| crystal | space group | theory | refractive index n along [100] at λ = 589 nm | refractive index at 589 nm for light polarized along b | index of refraction along c at a wavelength of 589 nm |
|---|---|---|---|---|---|
| TaBi₂O₅F | Pca2₁, No. 29 | r2SCAN shifted to the HSE06 gap+SOC | 2.39 | 2.26 | 2.38 |
| CdCa₂SbP | Cmc2₁, No. 36 | r2SCAN+rVV10 shifted to the HSE06 gap | 3.68 | 3.94 | 3.57 |